DFT results

Within r2SCAN+rVV10, AgTe (space group Pnma) is found to have a net moment of 0.00 μB per atom. Na15CuPt8H16F64 (space group #5) was studied in r2SCAN meta-GGA, where its net moment equals 0.00 μB per atom.